Mn2GaO4 [P4_122] | r2SCAN+U | electron density of states mass: 4.1 m_e | effective density of conduction states at 300 K: 2.1e+20 per cm³ | distance to the next conduction band of its spin: 0.00 eV | hole mass: 17 m_e | hole density of states mass: 20 m_e | effective density of valence states at 300 K: 2.2e+21 per cm³